cleavage of the Ge–Sn bond by aqueous OH⁻ in the GeH3-SnH3 cluster model of GeSn, 3 further explicit waters, etchant at 1 mol/L, direct path with no adduct by PBE0-D3(BJ)/SMD//B3LYP-D4 (remark: this method missed its lab check) → Gibbs energy barrier at 25 °C (largest rise from the reactants or any minimum reached first) 102.6 kJ/mol, log10 of the Eyring rate per bond in s⁻¹ (25 °C, 1 mol/L of etchant) -5.2
HfO2 in the tetragonal P42/nmc phase with 12.5% scandium and 12.5% tantalum substitution on the cation sublattice, stress-free, one quasi-random Hf24Sc4Ta4O64 cell by r2SCAN+rVV10 (remark: the tetragonal cell is distorted, and is tetragonal only on average) → mean Born effective charge of Sc 4.00 e, mean Born effective charge of Hf 5.27 e, mean Born effective charge of Ta 6.11 e, mean Born effective charge of O -2.61 e
3-atom Pd cluster on the W(110) surface, unreacted with the surface by RPBE (remark: the same calculation in r2SCAN+rVV10 missed its lab check) → energy of the heaped or upright form less the flat-lying form 2.37 eV
MgO (Fm-3m), interstitial Li, charge +1, no free-carrier scattering by r2SCAN + T-matrix and Boltzmann transport (remark: this method missed its lab check on dopants that give free carriers; the defect's scattering is probably a little low) → threshold defect concentration (lowering the lattice thermal conductivity at 300 K by 10%) 3.9e+19 cm⁻³, threshold defect concentration (lowering the lattice thermal conductivity at 300 K by 50%) 6.3e+20 cm⁻³